compound & system & functional & remark & ICOHP(I-Ru), mean for added I bonded to 2 Ru [eV] & mean iodine–ruthenium bond order (ICOBI) for added iodine bound to 2 Ru \\
\hline
I-adsorbed Ru(10-10) (θ = 1.1 I/nm², initially adsorbate-free surface) & A = 0.92 nm² per surface cell & r2SCAN+rVV10 & from a provisional projection; r2SCAN+rVV10's magnetism here may be an artefact & -2.27 & 0.42 \\